Computed values

Formula & Symmetry & System & Method & Remark & Result \\
\hline
amorphous oxide with a metal composition of In:Ga:Zn = 1:1:2 & - & O atom (neighbours Zn at 1.94 Å (which has 4 O), Ga at 1.98 Å (4 O), In at 2.24 Å (5 O), In at 2.32 Å (6 O); 2.32 Å from the defect) at an O vacancy (charge +2; the missing O was bonded to 2 Ga and 1 Zn; nearest metals Ga at 2.1 Å, Zn at 2.4 Å, Zn at 3.1 Å, Ga at 3.2 Å and Zn at 3.5 Å) & HSE06 ΔSCF on r²SCAN geometries & not checked against measurements; a learned potential made the glass; without the cell's charged background, about 0.2 eV higher per unit of positive charge & O 1s BE shift vs. mean O BE of the defect-free film 0.89 eV \\
amorphous In-Zn oxide (In:Zn = 1:5) & - & O atom (neighbours Zn at 1.93 Å (which has 4 O), Zn at 1.97 Å (4 O), In at 2.08 Å (5 O)), defect-free, quenched sample 1 & LAK ΔSCF on r²SCAN geometries & not checked against measurements; a learned potential made the glass & O 1s BE shift vs. mean O BE of the defect-free film -0.30 eV \\
a-InGaZnO4 (low density, 4.75 g/cc) & - & O atom (neighbours Ga at 1.80 Å (which has 3 O), Ga at 1.86 Å (4 O), Zn at 2.01 Å (4 O); 2.18 Å from the defect) at an O vacancy (charge +2; the missing O was bonded to 1 In, 1 Ga and 1 Zn; nearest metals Zn at 1.9 Å, In at 2.2 Å, Ga at 2.5 Å, Ga at 3.2 Å and Ga at 3.3 Å) & r²SCAN ΔSCF & not checked against measurements; a learned potential made the glass; without the cell's charged background, about 0.2 eV higher per unit of positive charge & O 1s BE shift vs. mean O BE of the defect-free film 1.04 eV \\
sandwich of non-crystalline Ta2O5 between TiN(001) slabs (oxygen content raised by 5.2 atoms per nm²) & - & O atom (bonded to 2 Ta at 1.83 to 2.02 Å with an angle of 139°; 4.0 Å into the amorphous Ta2O5 from the electrode's outer plane) in a stack & r²SCAN ΔSCF & atoms' shifts narrowly missed their lab check; one small model of the interface; the shift's zero is unsure by a few tenths of an eV & ΔE_B(O 1s) relative to the a-Ta2O5 average taken 3–5.5 Å from the metal electrode 0.33 eV \\
Ru(0001) with 1 ML of H in fcc sites & - & O atom (in C3H2CoNO4; bonded to N, and to 2 Ru of the surface) of reacted Co(CO)3(NO) (turned into C3HCoNO4 (with H from the slab, on H and Ru)), coverage 0.99 per nm² & r²SCAN ΔSCF on r²SCAN+rVV10 geometries & not checked against measurements; other products may be lower & ΔE_B(O 1s) relative to N-bonded O in Co(CO)3(NO) gas with the surface's pre-adsorption work function added -4.13 eV; O 1s CLS in the initial-state approximation, relative to O bonded to N in gas-phase Co(CO)3(NO), after addition of the adsorbate-free slab's work function -1.32 eV; final-state relaxation contribution to the O 1s chemical shift from oxygen bonded to nitrogen in the free Co(CO)3(NO) molecule, vacuum-referenced by adding the adsorbate-free surface's work function -2.81 eV \\
OH-terminated amorphous SiO2 (4.1 OH nm⁻²) & - & O atom (in a molecule with no bond to the surface; bonded to C; one of 2 alike) of intact adsorbed CoCp(CO)2, coverage 0.69 per nm² & r²SCAN ΔSCF on r²SCAN+rVV10 geometries & not checked against measurements; one small patch, and a learned potential made the glass; the surface is metastable, as it has a lower form & core-level O 1s binding-energy shift (relative to O bonded to C in gaseous CoCp(CO)2) -0.27 eV; initial-state part of the O 1s shift (relative to O bonded to C in gaseous CoCp(CO)2) 0.37 eV; final-state (screening) part of the O 1s shift (relative to O bonded to C in gaseous CoCp(CO)2) -0.64 eV \\
amorphous In2O3 & - & O atom (of a hydroxyl; neighbours In at 2.10 Å (which has 4 O), In at 2.13 Å (5 O); H at 0.983 Å; 0.98 Å from the defect) at interstitial H (charge +1; as a hydroxyl; nearest metals In at 2.7 Å, In at 2.8 Å, In at 3.1 Å, In at 3.2 Å and In at 3.2 Å) & r²SCAN ΔSCF & a learned potential made the glass; includes a lasting rearrangement of the glass; without the cell's charged background, about 0.2 eV higher per unit of positive charge & O 1s BE shift vs. mean O BE of the defect-free film 1.89 eV \\
amorphous Y2O3 on amorphous SiO2 & - & O atom (bonded to 3 Y at 2.15 to 2.18 Å; 5.2 Å into the amorphous Y2O3 from the interface) in a stack & HSE06 ΔSCF & atoms' shifts narrowly missed their lab check; one small model of the interface & O 1s CLS vs. mean BE inside a-Y2O3 -0.20 eV \\
GeO2/Ge(110) stack & - & O atom (bonded to 2 Ge at 1.74 Å with an angle of 125°; 5.1 Å into the amorphous GeO2 from the interface) in a stack & PBEsol ΔSCF on HSE06 geometries & atoms' shifts narrowly missed their lab check; one small model of the interface & O 1s CLS vs. mean BE inside a-GeO2 0.08 eV; initial-state O 1s CLS (vs. a-GeO2 interior average) 0.11 eV; O 1s final-state shift vs. the mean BE inside the a-GeO2 layer -0.03 eV \\
Si3N4 (amorphous, 4.3 NH2 + 4.3 NH per nm²) & - & O atom (bonded to C, and to Si of the surface) of intact adsorbed MeCHO, coverage 0.86 per nm² & HSE06 ΔSCF on r²SCAN+rVV10 geometries & not checked against measurements; one small patch, and a learned potential made the glass; the surface is metastable, as it has a lower form; at best metastable, as a reacted form is lower & core-level O 1s binding-energy shift (relative to O bonded to C in gaseous MeCHO) -3.44 eV \\
MIM structure with a monoclinic HfO2(010) dielectric, TiN(001) electrodes and 3.7 × 10¹⁴ cm⁻² of excess O & - & added O atom (bonded to 2 Hf at 2.03 to 2.17 Å and 2 Ti at 2.07 to 2.51 Å; 2.0 Å into the monoclinic HfO2(010) from the electrode's outer plane) at interstitial O (2.0 Å into the monoclinic HfO2(010) from the electrode's outer plane) in a stack & r²SCAN ΔSCF & atoms' shifts narrowly missed their lab check; one small model of the interface; includes a wider rearrangement of the stack; the shift's zero is unsure by a few tenths of an eV & O 1s CLS vs. the average BE 3–5.5 Å from the metal in defect-free m-HfO2(010) -0.71 eV \\
HfZrO4 (HZO) & Pc, No. 7 & V(O)–Mg(Hf) center, polar orthorhombic phase, Hf and Zr in alternate (001) planes, charge -2, on the O site with 2 Hf at 2.13 to 2.25 Å and 2 Zr at 2.13 to 2.26 Å, atom: O with 2 Zr at 2.06 to 2.22 Å, 1 Hf at 2.21 Å and 1 Mg at 2.22 Å, 2.2 Å from the defect & PBEsol ΔSCF on r²SCAN geometries & such values missed their lab check & O 1s binding energy shift with respect to the corresponding site in the pristine bulk -0.72 eV; O 1s core-level shift with respect to the site-averaged pristine bulk value -0.49 eV \\
amorphous InGa3Zn2O8 with an amorphous HfO2 overlayer & - & O atom (bonded to 1 H at 0.97 Å, 1 Ga at 1.84 Å and 1 In at 2.19 Å; bonded to the added H; 2.3 Å into the amorphous InGa3Zn2O8 from the interface) at C on O's site with added H (charge +4; spin moment 1 μB; 1.0 Å into the amorphous InGa3Zn2O8 from the interface) in a stack & HSE06 ΔSCF & atoms' shifts narrowly missed their lab check; one small model of the interface; the mean of any spin-split line; includes a wider rearrangement of the stack; atoms move off their sites; a lower structure may be missing & O 1s CLS vs. the same atom with the defect absent 2.30 eV \\
amorphous In3GaZn2O8 with an amorphous Al2O3 overlayer & - & O atom (bonded to 1 H at 0.98 Å, 1 Zn at 1.99 Å and 1 In at 2.15 Å; bonded to the added H; 1.5 Å into the amorphous In3GaZn2O8 from the interface) at an O vacancy with added 2 H (charge +4; 2.0 Å into the amorphous In3GaZn2O8 from the interface) in a stack & r²SCAN ΔSCF on HSE06 geometries & atoms' shifts narrowly missed their lab check; one small model of the interface; includes a wider rearrangement of the stack; the passivant doesn't stay bonded at the defect & O 1s core-electron binding energy shift (ΔCEBE), zeroed at the interior average of the amorphous In3GaZn2O8 film without the defect 2.14 eV \\
amorphous SiO2 with an amorphous Hf0.5Zr0.5O2 overlayer & - & O atom (bonded to 1 Si at 1.59 Å and 1 Hf at 2.04 Å with an angle of 127°; 0.5 Å into the amorphous Hf0.5Zr0.5O2 from the interface) in a stack & PBEsol ΔSCF on HSE06 geometries & atoms' shifts narrowly missed their lab check; one small model of the interface & O 1s CLS vs. mean BE inside a-Hf0.5Zr0.5O2 0.30 eV; initial-state O 1s CLS (vs. a-Hf0.5Zr0.5O2 interior average) -0.48 eV; O 1s final-state shift vs. the mean BE inside the a-Hf0.5Zr0.5O2 layer 0.78 eV \\
amorphous InGaZnO4 with an amorphous SiO2 overlayer & - & O atom (bonded to 1 Si at 1.63 Å and 2 In at 2.21 to 2.31 Å; 0.5 Å into the amorphous InGaZnO4 from the interface) in a stack & HSE06 ΔSCF & atoms' shifts narrowly missed their lab check; one small model of the interface & O 1s CLS vs. mean BE inside a-InGaZnO4 0.35 eV \\
amorphous In-Zn oxide (In:Zn = 1:1) & - & O atom (neighbours Zn at 1.93 Å (which has 5 O), Zn at 1.98 Å (4 O), Zn at 2.01 Å (4 O), In at 2.25 Å (6 O)), defect-free, quenched sample 3 & HSE06 ΔSCF on r²SCAN geometries & not checked against measurements; a learned potential made the glass & O 1s BE shift vs. mean O BE of the defect-free film -0.13 eV \\
SiO2 on Si(001) (model 2) & - & O atom (bonded to 3 Si at 1.77 to 1.80 Å; 1.8 Å from the defect's centre; 0.1 Å into the amorphous SiO2 from the interface) at a Si dangling bond (backed by three O) (charge +1; 1.5 Å into the amorphous SiO2 from the interface) in a stack & r²SCAN ΔSCF on HSE06 geometries & atoms' shifts narrowly missed their lab check; one small model of the interface & O 1s core-electron binding energy shift (ΔCEBE), zeroed at the interior average of the amorphous SiO2 film without the defect 1.24 eV \\
clean W(110) & - & O atom (in ClMoO2; bonded to Mo, and to 2 W of the surface) of the adsorbed product of the step MoO2Cl2 → MoO2Cl* + Cl*, coverage 0.88 per nm² & RPBE ΔSCF on r²SCAN+rVV10 geometries & not checked against measurements; the product may have lower forms & ΔE_B(O 1s) relative to Mo-bonded O in MoO2Cl2 gas with the surface's pre-adsorption work function added -2.90 eV \\
β-gallium oxide & C2/m, No. 12 & O(i) defect, charge 0, on the O site with 3 Ga at 1.84 to 1.94 Å, atom: O with 1 O at 1.45 Å and 1 Ga at 1.91 Å, part of the defect & HSE06 ΔSCF on r²SCAN geometries & such values missed their lab check & O 1s core-level shift with respect to the site-averaged pristine bulk value 1.13 eV \\
monoclinic ZrO2(010) between TiN(001) electrodes with 5.5 more O per nm² & - & O atom (bonded to 1 Ti at 1.91 Å and 2 Zr at 2.07 to 2.14 Å; bonded to the added Ti; 4.3 Å into the monoclinic ZrO2(010) from the electrode's outer plane) at Ti on Zr's site (3.0 Å into the monoclinic ZrO2(010) from the electrode's outer plane) in a stack & PBEsol ΔSCF on r²SCAN geometries & atoms' shifts narrowly missed their lab check; one small model of the interface & O 1s CLS vs. the same atom with the defect absent 0.08 eV; O 1s chemical shift due to initial-state effects, relative to the same atom in the defect-free system 0.32 eV; final-state term of ΔE_B(O 1s) relative to the same atom in the defect-free model -0.24 eV \\
HfO2/SiO2 on Si(110) & - & O atom (bonded to 2 Si at 1.61 to 1.62 Å with an angle of 138°; 0.4 Å into the amorphous HfO2 from the SiO2/HfO2 interface nearest the channel's lower face) in a stack & PBEsol ΔSCF on HSE06 geometries & atoms' shifts narrowly missed their lab check; one small model of the interface; includes this model's interface dipole & O 1s binding energy shift with respect to the average peak position within the amorphous SiO2 on the upper surface of the channel -0.02 eV; initial-state term of the O 1s XPS chemical shift, measured from the mean peak position within the amorphous SiO2 layer on the upper channel surface -0.11 eV; total minus initial-state O 1s core-level shift, both relative to the mean line inside the amorphous SiO2 on the channel's upper face 0.09 eV \\
amorphous In-Ga-Zn oxide (In:Ga:Zn = 4:2:3) & - & O atom (neighbours Ga at 1.86 Å (which has 4 O), Zn at 1.92 Å (4 O), Zn at 2.05 Å (5 O); 2.64 Å from the defect) at an O vacancy holding one H (charge -1; as H on metal; the missing O was bonded to 1 In, 1 Ga and 1 Zn; nearest metals Zn at 1.8 Å, In at 1.8 Å, In at 2.8 Å, In at 2.9 Å and Ga at 3.1 Å) & r²SCAN ΔSCF & not checked against measurements; a learned potential made the glass; metals trap two of the electrons, and in HSE06 such forms are almost never as stable as charge +1; without the cell's charged background, about 0.2 eV higher per unit of positive charge & O 1s BE shift vs. mean O BE of the defect-free film -0.38 eV \\
amorphous indium zinc oxide with an atomic In:Zn ratio of 1:3 & - & O atom (neighbours Zn at 1.89 Å (which has 4 O), Zn at 1.90 Å (4 O), Zn at 1.93 Å (4 O)), defect-free, quenched sample 3 & r²SCAN ΔSCF & not checked against measurements; a learned potential made the glass & O 1s BE shift vs. mean O BE of the defect-free film -0.39 eV \\
zinc blende SiGe & - & O(i)–B(Si) center, an ordered alloy, charge -1, atom: O with 1 Si at 1.60 Å and 1 Ge at 1.81 Å, part of the defect & r²SCAN ΔSCF & such values missed their lab check; one k-point can split like atoms by about 0.3 eV & O 1s core-level binding energy shift relative to interstitial O in charge state 0 -0.37 eV; O 1s BE shift due to initial-state effects, relative to the O_i defect at q = 0 -0.38 eV; final-state screening term in ΔE_B(O 1s) relative to O_i(q = 0) 0.01 eV \\
amorphous oxide with a metal composition of In:Ga:Zn = 3:1:2 & - & O atom (neighbours Zn at 1.92 Å (which has 4 O), Zn at 2.08 Å (4 O), In at 2.17 Å (6 O), In at 2.24 Å (5 O); 1.94 Å from the defect) at an O vacancy (charge +2; the missing O was bonded to 2 In and 1 Zn; nearest metals Zn at 2.0 Å, In at 2.3 Å, In at 2.6 Å, Ga at 3.2 Å and Zn at 3.3 Å) & LAK ΔSCF on r²SCAN geometries & not checked against measurements; a learned potential made the glass; without the cell's charged background, about 0.2 eV higher per unit of positive charge & O 1s BE shift vs. mean O BE of the defect-free film 0.56 eV \\
SiO2 on Si0.75Ge0.25(001) strained to Si & - & O atom (bonded to 2 Si at 1.64 to 1.65 Å with an angle of 141°; 0.3 Å into the Si0.75Ge0.25 from the interface) in a stack & r²SCAN ΔSCF on HSE06 geometries & atoms' shifts narrowly missed their lab check; one small model of the interface; the alloy is an ordered stand-in; includes this model's interface dipole & O 1s CLS vs. mean BE inside a-SiO2 -1.34 eV \\
amorphous HfO2 with 6.7 OH per nm² & - & O atom (in C5HF6O2; bonded to C; accepting an H bond from O) of reacted hexafluoroacetylacetone (enol) (split into C5HF6O2 (on Hf) and H (on O)), coverage 0.84 per nm² & HSE06 ΔSCF on r²SCAN+rVV10 geometries & not checked against measurements; one small patch, and a learned potential made the glass; other products may be lower & core-level O 1s binding-energy shift (relative to O bonded to C in gaseous Hhfac) -2.53 eV \\
wurtzite zinc oxide & P6_3mc, No. 186 & H(i)–Ag(Zn) center, charge 0, atom: O with 3 Zn at 1.92 to 1.95 Å and 1 Ag at 2.20 Å, 2.2 Å from the defect & PBEsol ΔSCF on r²SCAN geometries & such values missed their lab check & E_B(O 1s) − E_B(O 1s, perfect crystal) -0.47 eV \\
amorphous oxide with a metal composition of In:Ga:Zn = 3:1:1 & - & O atom (neighbours Ga at 1.91 Å (which has 4 O), In at 2.16 Å (5 O), In at 2.18 Å (6 O), In at 2.33 Å (6 O); 2.5 Å from the defect) at an O vacancy (charge 0; the missing O was bonded to 3 In and 1 Ga; nearest metals In at 2.1 Å, In at 2.1 Å, Ga at 2.2 Å, In at 2.4 Å and In at 2.6 Å) & LAK ΔSCF on r²SCAN geometries & not checked against measurements; a learned potential made the glass; it may ionize in a larger cell & O 1s BE shift vs. mean O BE of the defect-free film 0.28 eV \\
4H-SiC & P63mc & C on Si's site next to O on C's site, 4H polytype, charge +2, on the Si site with 4 C at 1.88 to 1.89 Å and the C site with 4 Si at 1.88 to 1.90 Å, atom: O with 3 Si at 1.84 Å, part of the defect & HSE06 ΔSCF on r²SCAN geometries & such values missed their lab check & O 1s XPS chemical shift vs. O on the C site (q = +2) -0.42 eV \\
amorphous indium gallium oxide with an atomic In:Ga ratio of 2:1 & - & O atom (of a hydroxyl; neighbours Ga at 1.92 Å (which has 5 O), In at 2.11 Å (6 O); H at 0.967 Å; 0.97 Å from the defect) at interstitial H (charge -1; as a hydroxyl; nearest metals Ga at 2.4 Å, In at 2.6 Å, In at 2.6 Å, Ga at 2.8 Å and In at 2.9 Å) & LAK ΔSCF on r²SCAN geometries & a learned potential made the glass; metals trap two of the electrons, and in HSE06 such forms are almost never as stable as charge +1; without the cell's charged background, about 0.2 eV higher per unit of positive charge & O 1s BE shift vs. mean O BE of the defect-free film 1.83 eV \\